Calculations on KRhF6 in R-3 with r²SCAN yield a calculated band gap of 0.00 eV.

Calculations on BaO2 in C2/m with r²SCAN yield a calculated band gap of 2.69 eV.

With HSE, we obtain for ZnIr2V in No. 123 (at 8 GPa) a calculated band gap of 0.00 eV.

With GGA-PBEsol, we obtain for Al4In2AsP3Sb2 in No. 5 a calculated band gap of 0.50 eV.